{"formula": "Bi2OS2", "sg": "P4/nmm, No. 129", "case": "freestanding sheet, number of layers: 1", "xc": "r2SCAN+D3(BJ)", "electron affinity [eV]": 3.93}
{"formula": "thortveitite-type In2Si2O7", "case": "(110) surface plane, 5.2 Å thick", "xc": "PBE+D3(BJ)", "electron affinity [eV]": 5.32}
{"formula": "AlAs", "case": "(110) slab, around 14 angstroms thick, outermost arsenic swapped out for antimony", "xc": "PBE", "electron affinity [eV]": 4.43}
{"formula": "Al2NP", "sg": "R3m, No. 160", "case": "(11-20) surface plane, 7.0 Å thick", "xc": "LDA", "electron affinity [eV]": 4.10}